Simulation summary

With r²SCAN, we obtain for In on Ta's site in amorphous TaB2 (mean over sites) (remark: a learned potential made the glass) a Bader charge of In of 0.87 e, a V_Bader(In) of 13.5 Å³, an In magnetic moment of 0 μ_B and a shortest interatomic distance from In of 2.30 Å. Calculations on a Ga atom (bonded to 4 O; 2.62 Å from the defect) at interstitial H (charge +1; as a hydroxyl; nearest metals Ga at 2.5 Å, Ga at 2.6 Å, Ga at 2.6 Å, Zn at 2.7 Å and In at 2.8 Å) in amorphous In-Ga-Zn oxide (In:Ga:Zn = 2:3:1) with r²SCAN (remark: such values missed their lab check; a learned potential made the glass) yield a ⁷¹Ga quadrupole coupling constant (C_Q) of -13.7 MHz and a quadrupolar asymmetry parameter ηQ of 0.12.